DFT results

4H-carborundum (P6$_{3}$mc, hexagonal), chlorine-for-carbon substitution neighboring a vanadium-for-silicon substitution, 4H polytype, charge 0, spin 1, on the quasi-cubic site of C and the quasi-cubic site of Si, about Cs symmetry, nucleus: Si with 4 C at 1.85 to 1.93 Å, 2.7 Å from the atom with the most spin; r2SCAN on HSE06 geometries; N↑ − N↓ in the atom's Voronoi cell: 0.018 electrons